Calculated properties

| formula | space group | system | method | remark | result |
|---|---|---|---|---|---|
| otherwise bare InN(10-10) | - | reaction OH* + H* → O* + H2(g) (elimination from an adsorbed fragment; the group's H leaves with the other site's H) at two bonded surface atoms (In-OH and N-H), 1.61 nm² simulation cell | r2SCAN+rVV10 | the surface rearranged as it relaxed | Bader charge of the reacting N atom at the transition state -1.25 e; Bader charge of the reacting O atom at the transition state -1.09 e |
| reaction Hdmap* → dmap* + H* on Al/Cu-terminated θ-CuAl2(101) | - | Hdmap: 1-dimethylamino-2-propanol, dmap: 1-dimethylamino-2-propoxide | harmonic transition-state theory on r2SCAN+rVV10//rev-vdW-DF2 | the same calculation in rev-vdW-DF2 missed its lab check on barriers | log10 of the forward rate constant in s⁻¹ (200 °C) 10.6; log10 of the forward rate constant in s⁻¹ (300 °C) 11.0; log10 of the forward rate constant in s⁻¹ (400 °C) 11.4; log10 of the backward rate constant in s⁻¹ (300 °C, per site at unit coverages) 1.5; log10 of the reaction probability per collision from the gas (300 °C) 0.0 |
| hydroxylated (101) face of α-cristobalite SiO2 with 4.9 OH nm⁻² present as single silanols | - | band of the bend of OH bonded to Hf and Si (the lower in wavenumber of 2 such; one mode per cell) at the reacting site before the step Hf-O-H* + TiCl4 → Hf-O-TiCl3* + HCl (earlier: HfCl4 binds at O-H and loses Cl as HCl, then H2O replaces the grafted group's Cl with OH, releasing HCl (three times)), slab model with a cell area of 1.6 nm² | PBEsol | not checked against measurements; less sure, as it couples to atoms that were held; rough, from few k-points | infrared intensity (per cell, summed over both in-plane directions) 150 km/mol |
| a-In-Zn-O (cation ratio In:Zn = 1:1) | - | Zn atom (bonded to 4 O; 3.59 Å from the defect) at an O vacancy with one H 2.2 Å away (charge -1; as H on metal; the missing O was bonded to 2 In and 1 Zn; the metals nearest to the vacant site are Zn at 1.7 Å, In at 1.7 Å, In at 1.9 Å, Zn at 3.1 Å and Zn at 3.5 Å) | r²SCAN | not checked against measurements; a learned potential made the glass; it may ionize in a larger cell; metals trap two of the electrons, and in HSE06 such forms are almost never as stable as charge +1; without the cell's charged background, about 0.2 eV higher per unit of positive charge; with the core hole its sign may differ | initial-state Zn 1s binding-energy shift (relative to its element's mean in the defect-free film) 0.03 eV; initial-state Zn 1s binding-energy shift (relative to the same atom without the defect) -0.06 eV |
| monoclinic HfO2 | P21/c | Ta on Hf's site next to interstitial H, in its lowest form at each charge | HSE06 | the pair may not be bound; not checked against measurements | lowest principal value of the elastic dipole (positive if it expands the crystal) (charge +2, Fermi level at the valence band top) -8.7 eV; middle principal value of the elastic dipole (positive if it expands the crystal) (charge +2, Fermi level at the valence band top) -0.5 eV; highest principal value of the elastic dipole (positive if it expands the crystal) (charge +2, Fermi level at the valence band top) 2.0 eV |
| zinc-blende GaAs | - | v_As-Si_As associate, total magnetic moment 0 μB for q = +2 and 1 μB for q = +1 | r²SCAN | one charge is never the lowest (negative U); other motions may carry the capture; such barriers missed their lab check, and real ones can be far lower | Marcus capture barrier (electron capture at charge +2) 0.09 eV |
| a-Ga-Zn-O (cation ratio Ga:Zn = 1:2) | - | O atom (bonded to 2 Ga and 1 Zn; 2.72 Å from the defect) at an O vacancy with one H 2.1 Å away (charge +1; as H on metal; the missing O was bonded to 3 Ga; the metals nearest to the vacant site are Ga at 1.9 Å, Ga at 2.2 Å, Ga at 2.4 Å, Zn at 2.6 Å and Zn at 2.7 Å) | r²SCAN | such values missed their lab check; a learned potential made the glass; the sign means little, as η is near 1 | quadrupole coupling C_Q of ¹⁷O 5.48 MHz; field-gradient asymmetry η 0.93 |
| clean Pt(111) surface | - | C atom (in C3H9Si; bonded to 3 H and Si; one of 3 alike) of the adsorbed product of the step SiHMe3 → SiMe3* + H*, 0.94 nm⁻² coverage | RPBE ΔSCF on r2SCAN+rVV10 geometries | its lab check passed, but had no case like this; the program warned about the relaxation's electronic state; the product may have lower forms | core-level C 1s binding energy (from the Fermi level, calibrated to one measured line) 282.98 eV |
| orthorhombic antipolar HfO2 (space group No. 61, Pbca) containing aluminum on 6.25% and tantalum on 6.25% of its cation sites | - | εxx = εyy = +2% referred to the polar phase's (001) plane, this phase's own lowest-energy orientation, one SQS realization, Hf28Al2Ta2O64 | r2SCAN+rVV10 | - | volume per cation site 33.08 Å³; mean in-plane stress (positive if tensile) 8.0 GPa |
| β-Si3N4(0001) (NH2: 6.0/nm², NH: 6.0/nm²) | - | reaction N-SiH2(NHtBu)* + H → N-SiH2* + tBuNH2 (ligand's removal by a hydrogen atom; following N-H* + SiH2(NHtBu)2 → N-SiH2(NHtBu)* + tBuNH2; the grafted Si is bonded to one NH of the surface), computational cell spanning 1.50 nm^2 | r2SCAN+rVV10 | not checked against measurements; no other adsorption site was searched | adsorption energy before reaction (negative if bound) -0.14 eV |
| zinc-blende GaP | - | Te_P-Si_Ga associate, charge +1, spin 1/2, about C3v symmetry, nucleus: P with 1 Si at 2.24 Å and 3 Ga at 2.37 to 2.39 Å, 2.24 Å from the atom with the most spin, mean of 3 alike | r2SCAN on HSE06 geometries | this charge is never the stable one | net spin on the atom (in its Voronoi cell) 0.044 electrons |
| amorphous InGaZnO4 | - | O atom (bonded to 1 In, 1 Ga and 1 Zn; 3.99 Å from the defect) at an O vacancy with one H 4.1 Å away (charge -1; as H on metal; the missing O was bonded to 2 Ga and 1 Zn; the metals nearest to the vacant site are In at 2.0 Å, In at 2.1 Å, In at 2.4 Å, Ga at 2.8 Å and Ga at 3.5 Å) | r²SCAN | such values missed their lab check; a learned potential made the glass; it may ionize in a larger cell; metals trap two of the electrons, and in HSE06 such forms are almost never as stable as charge +1 | quadrupole coupling C_Q of ¹⁷O 4.80 MHz; field-gradient asymmetry η 0.43 |
| bare Ir(111) surface | - | ordered monolayer of the alcohol C18H38O (R-OH → RO* + ½ H2, R = octadecyl), 5.24 molecules/nm², 1 per cell | optB88-vdW on rev-vdW-DF2 geometries | not checked against measurements; a thicker slab probably binds a little more strongly | reaction energy per molecule (from the uncoated surface and the gas, negative if favourable) -2.00 eV |
| the transition state of the gas-phase ligand exchange Co(acac)2 + BCl3 → Co(acac)Cl + BCl2OC(CH3)(CHC(CH3)(O)) | - | quartet path, step 2 of 2; acac: acetylacetonate | ωB97X-D3(BJ) | - | magnitude of the imaginary frequency 45 cm-1; total Hirshfeld charge on the first reactant's atoms 0.27 e; net spin population on the first reactant's atoms 2.91 |
| the reaction Ta(CH3)Cl2* → Ta(CH3)Cl* + Cl* on N-terminated ε-TaN(10-11) | - | - | harmonic transition-state theory on optB88-vdW//rev-vdW-DF2 | the same calculation in rev-vdW-DF2 missed its lab check on barriers | log10 of the forward rate constant in s⁻¹ (200 °C) 9.5; log10 of the forward rate constant in s⁻¹ (300 °C) 9.9; log10 of the forward rate constant in s⁻¹ (400 °C) 10.3; log10 of the backward rate constant in s⁻¹ (300 °C, per site at unit coverages) 5.8 |
| a-In–Ga–Zn–O with cation ratio In:Ga:Zn = 2:3:1 | - | O atom (bonded to 1 In and 3 Ga; 3.94 Å from the defect) at interstitial H (charge -1; as a hydroxyl; nearest metals Ga at 2.3 Å, In at 2.7 Å, In at 2.8 Å, In at 3.1 Å and Ga at 3.2 Å) | r²SCAN | not checked against measurements; a learned potential made the glass; it may ionize in a larger cell; metals trap two of the electrons, and in HSE06 such forms are almost never as stable as charge +1; without the cell's charged background, about 0.2 eV higher per unit of positive charge; with the core hole its sign may differ | initial-state O 1s binding-energy shift (relative to its element's mean in the defect-free film) 0.44 eV; initial-state O 1s binding-energy shift (relative to the same atom without the defect) 0.14 eV |
| interstitial O near the GeO2/Ge(001) interface | - | 1.2 Å deep in the Ge from interface 1, bonds to 2 Ge at charge 0 vs. 2 Ge at charge -2 | HSE06 | one site in one model; shallow levels aren't counted | stable charge across the gap of Ge 0.00 e |
| a-Ga-Zn-O (cation ratio Ga:Zn = 1:5) | - | O atom (bonded to 1 Ga and 3 Zn at 1.83 to 2.07 Å), non-defective cell, melt-quench realization 3 | HSE06 on r2SCAN geometries | such values missed their lab check; a learned potential made the glass | quadrupole coupling C_Q of ¹⁷O -2.85 MHz |
| Si4O5N2/Si(001) | - | Si atom (bonded to 2 O at 1.64 to 1.69 Å and 2 N at 1.69 to 1.77 Å; bonded to the added N; 1.7 Å into the amorphous Si4O5N2 from the interface) at an O vacancy with added NH (charge 0; 0.2 Å into the amorphous Si4O5N2 from the interface) in a stack | PBEsol ΔSCF on HSE06 geometries | atoms' shifts narrowly missed their lab check; one small model of the interface; the frozen core made Si's shifts 12% too large in test molecules; includes this model's interface dipole | core-level Si 2p binding-energy shift (relative to the mean line inside the Si without the defect) 3.22 eV; initial-state part of the Si 2p shift (relative to the mean line inside the Si without the defect) 1.65 eV; final-state (screening) part of the Si 2p shift (relative to the mean line inside the Si without the defect) 1.57 eV |
| O adatom on Rh(111) precovered with 11.9 F atoms per nm² | - | periodic surface cell of 1.01 square nanometres | RPBE//rev-vdW-DF2 | the same calculation in rev-vdW-DF2 missed its lab check on clean surfaces | formation energy (against H2O(g) and H2(g)) 1.60 eV; change in adsorption energy from the clean surface (positive if weaker) 0.99 eV |
| RuTi | Pm-3m | K migration by the vacancy mechanism, on Ti's site, paired with a vacancy of Ti, rich limits set by the pure elements or spontaneous vacancies, ignoring other compounds | RPBE on r2SCAN geometries | the same calculation in r2SCAN missed its lab check; may not be converged with the cell's size; an upper bound; diffusion in real samples may be far faster | activation energy of diffusion with equilibrium vacancies (Ru-rich) 4.27 eV; activation energy of diffusion with equilibrium vacancies (Ti-rich) 5.75 eV |
| oxygen vacancy near the interface of a HfO2/SiO2 bilayer on (001)-oriented Si0.75Ge0.25 strained to the lattice parameter of Si | - | 2.6 Å into the amorphous SiO2 from interface 1, the upper (001) face of Si0.75Ge0.25 against SiO2, total charge 0, reaction: among the atoms of Si-Si + H2O, a step that breaks Si-H and O-H and forms Si-H and O-H | HSE06 | one path at one site in one model; not checked against measurements | energy of the initial state relative to the neutral site alone and H2O in the gas -2.68 eV; energy of the final state relative to the neutral site alone and H2O in the gas -2.68 eV |
| sapphire (Al2O3) | - | La_Al-C_Al associate, charge -2, spin 1/2, about C1 symmetry, nucleus: O with 1 C at 1.43 Å and 3 Al at 1.89 to 2.07 Å, 1.43 Å from the atom with the most spin | HSE06 | - | isotropic ¹⁷O hyperfine coupling a -12.8 MHz; axial ¹⁷O hyperfine coupling b (A∥ = a + 2b) -9.90 MHz; quadrupole coupling eQVzz/h of ¹⁷O -6.31 MHz; field-gradient asymmetry η 0.54; net spin on the atom (in its Voronoi cell) 0.055 electrons; net s spin on the atom (in its PAW sphere) 0.001 electrons |
| the gas-phase ligand exchange TiHI3 + BH3 → TiH2I2 + BH2I | - | - | collision-limit rate theory on ωB97M-V//ωB97X-D3(BJ) | not checked against measurements; no saddle was found, and the real rate may be far lower; the pair may be trapped as a complex | log10 of an upper bound on the rate constant in cm³ molecule⁻¹ s⁻¹ (100 °C, high-pressure limit) -23.1; log10 of an upper bound on the rate constant in cm³ molecule⁻¹ s⁻¹ (200 °C, high-pressure limit) -19.8; log10 of an upper bound on the rate constant in cm³ molecule⁻¹ s⁻¹ (300 °C, high-pressure limit) -17.6; log10 of an upper bound on the rate constant in cm³ molecule⁻¹ s⁻¹ (400 °C, high-pressure limit) -16.1 |
| clean monoclinic ZrO2(-111) surface | - | Cl atom (in Cl5W; bonded to W; Cl-W 2.31 Å) of reacted WCl6 (split into Cl5W (on O and Zr) and Cl (on Zr)), 0.75 nm⁻² coverage | r2SCAN+rVV10 | other products may be lower | height above the adsorbate-free surface's top heavy atom 4.2 Å |
| cleavage of the Sc–O bond by H2O2 (O–O bond retained) in water for the Sc(OH)2(H2O)-OSc(OH)2(H2O) cluster model of Sc2O3 | - | with 3 extra explicit water molecules and 1 M etchant, route where the new group first attaches to the metal | r2SCAN-D4/SMD//B3LYP-D4 | this method missed its lab check; in ωB97M-V/SMD it lies below a neighboring minimum, so is no barrier from that side; includes the metal's uptake of water; the metal may hold too few waters; forms with a further bridge, which can be much lower, were left out | Gibbs energy of the second transition state relative to the separated reactants (H transfer, 25 °C) -88.9 kJ/mol |
| clean Ru(0001) surface | - | band of the Ru-O stretch of O bonded to C and Ru (one mode per cell) at the reacting site after the step CoCp(CO)2 → Co(C5H5)(CO)* + CO*, slab model with a cell area of 1.0 nm² | PBEsol | the product may have lower forms | mean length of the stretching bonds 2.160 Å |
| cubic Cu | Fm-3m | decohesion at a (100) layer of palladium atoms substituting for copper, 1 Pd per 4 primitive in-plane unit cells (planar density 3.92 × 10¹⁴ cm⁻²), electrically neutral cell, fracture plane between layers initially 1.79 Å apart | PBEsol on rescaled r2SCAN geometries | the same calculation in r2SCAN missed its lab check | change in the relaxed work of separation per Pd atom (its segregation energy from the crystal to the new surface, negative if it embrittles) -0.03 eV; relative change in the relaxed work of separation (from the pure crystal's) -0.6 % |
| V_As defect in the vicinity of the interface between HfO2 and the Ga-terminated (001) surface of GaAs | - | interface 1 (HfO2 on the upper cation-terminated (001) face of GaAs), 7.6 Å into GaAs, bonded to 4 Ga | HSE06 | one site in one model; this method missed its lab check | isotropic Ga-69 hyperfine coupling of the atom with the most spin (charge state 0) 1884.9 MHz |
| C-type (bixbyite) In2O3(111) without adsorbates | - | surface In atom (bonded to 5 O, and to Cl of the adsorbate; 0.8 Å below the adsorbate-free surface's top heavy atom; one of 2 alike) beside reacted SiHCl3 (split into Cl2HSi (on O) and Cl (on In)), 0.56 nm⁻² coverage | PBEsol ΔSCF on r2SCAN+rVV10 geometries | its lab check passed, but had no case like this; its calibration, in a metal, may not carry over; other products may be lower | core-level In 3d5/2 binding energy (from the vacuum level of the adsorbate-free surface, calibrated to one measured line) 449.29 eV |
| a-Ga-Zn-O (cation ratio Ga:Zn = 5:1) | - | O atom (bonded to 2 Ga and 1 Zn; 3.65 Å from the defect) at interstitial H (charge -1; as a hydroxyl; nearest metals Ga at 2.4 Å, Ga at 2.6 Å, Zn at 2.7 Å, Ga at 3.0 Å and Ga at 3.2 Å) | LAK on r2SCAN geometries | such values missed their lab check; a learned potential made the glass; metals trap two of the electrons; includes a lasting rearrangement of the glass | quadrupole coupling C_Q of ¹⁷O 5.14 MHz |
| 4-atom tungsten nucleus on the clean monoclinic WO3(001) surface | - | lowest-energy structure found, unreacted with the surface | PBEsol | the same calculation in r2SCAN+rVV10 missed its lab check; may include a change of the surface itself; an atom lies within the surface; includes a change of depth between the clusters; rests on an intact structure that is metastable against reacting with the surface | energy to split into adsorbed clusters of 2 and 2 atoms -0.10 eV |